DFT results

Task: estimate the GGA-PBEsol result for neutral antisite Sc on the Y sublattice (Sc(Y)) in YSc₂N₃ (No. 47) (supercell size: 24 atoms).
Answer: avg. 1NN radial relaxation around the defect (+ outward, − inward) -0.063 Å and max. displacement of host atoms 0.068 Å

Q: What does GGA-PBEsol give for a neutral missing O atom (v(O)) (site 5 of 8) in SiO₂ (No. 1) (supercell size: 24 atoms)?
A: The avg. 1NN radial relaxation around the defect (+ outward, − inward) is -0.280 Å and the max. displacement of host atoms is 0.312 Å.

Q: What does GGA-PBEsol give for a neutral missing Zn atom (v(Zn)) in ZnS (No. 44) (+0.75% biaxial strain in the (110) plane, 32-atom supercell)?
A: The avg. 1NN radial relaxation around the defect (+ outward, − inward) is -0.062 Å and the max. displacement of host atoms is 0.070 Å.

Task: estimate the GGA-PBE result for a neutral missing Pb atom (v(Pb)) in BaCa₂PbO (No. 123) (supercell size: 30 atoms).
Answer: avg. 1NN radial relaxation around the defect (+ outward, − inward) 0.007 Å and max. displacement of host atoms 0.414 Å

Task: estimate the PBE+D3(BJ) result for a neutral missing Se atom (v(Se)) (next to 3 In) in ordered In₀.₅Ga₀.₅Se (No. 187) (supercell size: 32 atoms).
Answer: avg. 1NN radial relaxation around the defect (+ outward, − inward) -0.278 Å and max. displacement of host atoms 0.284 Å

Q: What does GGA-PBEsol give for a neutral N vacancy (site 2 of 4) in HfZr5N6 (P2/m) (24-atom cell)?
A: The avg. 1NN radial relaxation around the defect (+ outward, − inward) is 0.046 Å and the max. displacement of host atoms is 0.050 Å.

Q: What does GGA-PBEsol give for a neutral missing S atom (v(S)) (site 1 of 5) in Cd₆S₅Se (No. 156) (supercell size: 36 atoms)?
A: The avg. 1NN radial relaxation around the defect (+ outward, − inward) is -0.416 Å and the max. displacement of host atoms is 0.702 Å.

Task: estimate the GGA-PBEsol result for a neutral missing Ga atom (v(Ga)) in ordered Al₀.₇₅Ga₀.₂₅N (No. 221) (supercell size: 32 atoms).
Answer: avg. 1NN radial relaxation around the defect (+ outward, − inward) 0.062 Å and max. displacement of host atoms 0.062 Å

Task: estimate the LDA result for a neutral O vacancy (site 3 of 4) in BaSrTi2O6 (Cm) (30-atom cell).
Answer: avg. 1NN radial relaxation around the defect (+ outward, − inward) 0.092 Å and max. displacement of host atoms 0.145 Å

Q: What does r²SCAN give for a neutral missing Hf atom (v(Hf)) in HfMoN₂ (No. 187) (supercell size: 32 atoms)?
A: The avg. 1NN radial relaxation around the defect (+ outward, − inward) is -0.008 Å and the max. displacement of host atoms is 0.155 Å.

Q: What does GGA-PBEsol give for a neutral missing Si atom (v(Si)) in ordered Ge₁.₅Si₁.₅N₄ (No. 174) (supercell size: 28 atoms)?
A: The avg. 1NN radial relaxation around the defect (+ outward, − inward) is 0.098 Å and the max. displacement of host atoms is 0.204 Å.

Task: estimate the GGA-PBE result for neutral antisite Ge on the Si sublattice (Ge(Si)) in ordered Mg₂Si₀.₅Ge₀.₅ (No. 123) (supercell size: 24 atoms).
Answer: avg. 1NN radial relaxation around the defect (+ outward, − inward) 0.009 Å and max. displacement of host atoms 0.009 Å

Task: estimate the GGA-PBEsol result for a neutral Ti vacancy (site 2 of 3) in Ti3TaAl8 (Imm2) (24-atom cell).
Answer: avg. 1NN radial relaxation around the defect (+ outward, − inward) -0.026 Å and max. displacement of host atoms 0.075 Å

Q: What does GGA-PBE give for a neutral missing Al atom (v(Al)) in Hf₅Al₂C₃ (No. 166) (supercell size: 30 atoms)?
A: The avg. 1NN radial relaxation around the defect (+ outward, − inward) is 0.000 Å and the max. displacement of host atoms is 0.051 Å.

Task: estimate the GGA-PBEsol result for a neutral Pt vacancy in FeCo2PtNi4 (P-4m2) (32-atom cell).
Answer: avg. 1NN radial relaxation around the defect (+ outward, − inward) -0.058 Å and max. displacement of host atoms 0.065 Å

Q: What does GGA-PBEsol give for a neutral missing N atom (v(N)) (next to 4 Ga) in Ga₂AlN₃ (No. 186) (supercell size: 48 atoms)?
A: The avg. 1NN radial relaxation around the defect (+ outward, − inward) is -0.074 Å and the max. displacement of host atoms is 0.084 Å.